Calculated properties

the reaction Co(CO)4* → Co(CO)3* + CO* on Si-terminated CoSi2(111) precovered with 5.4 I per nm², 1.12 nm² cell | rev-vdW-DF2 (remark: the barrier may be too high, as the path starts above the reactants' lowest state) | Co-C distance in the transition state (breaking bond): 2.23 Å | magnitude of the transition state's imaginary frequency (rigid slab): 61 cm-1 | net Bader charge on the adsorbate in the transition state: -1.68 e | zero-point correction to the forward barrier: -0.04 eV